Simulation summary

[r2SCAN meta-GGA] GdReH9 (P63/mmc): average net Bader charge per Gd atom = 1.90 e, average net Bader charge per Re atom = 1.12 e, average net Bader charge per H atom = -0.33 e